Calculations on hexagonal Ti$_5$Sn$_3$Se [P6$_3$/mcm, No. 193] with r2SCAN yield a field gradient Vzz (Sn) of 13.0 ×10²¹ V/m², a field gradient's asymmetry (Sn) of 0.67, a field gradient Vzz (Se) of -2.97 ×10²¹ V/m² and a field gradient's asymmetry (Se) of 0.00. With r2SCAN, we obtain for hexagonal Ti$_4$CuZnC$_2$ [P$\bar{6}$m2, No. 187] a field gradient Vzz (Cu) of -4.63 ×10²¹ V/m², a field gradient's asymmetry (Cu) of 0.00, a quadrupole coupling size (Cu) of 24.6 MHz, a highest NQR line (Cu) of 12.3 MHz, a field gradient Vzz (Zn) of -10.7 ×10²¹ V/m² and a field gradient's asymmetry (Zn) of 0.00.